DFT results

Formula  Space group  Functional  D(E) averaged from about 0.4 eV below to about 0.4 eV above EF [states/eV per atom]
C1 Ti2 Zr1  P6_3/mmc, #194  LDA  0.783